Calculated properties

[ωB97X-D3(BJ)] gaseous LaCl3(CO), name: carbonyltrichlorolanthanum: La-Cl distance (center to ligand) = 2.605 Å, La-C distance = 2.813 Å, smallest C-La-Cl angle = 83 degrees, largest C-La-Cl angle = 86 degrees, Cl-La-Cl angle = 119 degrees